Calculated properties

Formula, Space group, Case, Functional, Calculated band gap Eg [eV]
magnesium cadmium mercury sulfide (MgCd2Hg2S5), "R3m, #160", pressure: 4 GPa, HSE06, 1.5
cesium mercury indium chloride (CsHgInCl6), "P312, #149", -, HSE06, 4.2